Computed values

* InAg2 [Cmcm]: SevenNet-0 (machine-learned potential) cell volume per atom 19.6 A^3/atom
* BeCd2Te3 [P3m1]: MS0 cell volume per atom 30.5 A^3/atom
* CaFe2HfO6 [R3]: HSE (remark: not the ground state) cell volume per atom 11.6 A^3/atom
* FeCo2Si [Fm-3m], +0.75% biaxial strain in the (001) plane: GGA-PBEsol cell volume per atom 10.7 A^3/atom
* Mg2ZnO3 [I4/mmm], -0.8% uniaxial strain along [001]: TM cell volume per atom 9.5 A^3/atom
* NbZrB4 [Pmma], 2 + 2 superlattice: r²SCAN cell volume per atom 9.7 A^3/atom
* Pt5Sn [P-1]: GGA-PBEsol cell volume per atom 15.7 A^3/atom
* Ga2AlPAs2 [I-4m2]: PET-OMAD-S (machine-learned potential) cell volume per atom 21.9 A^3/atom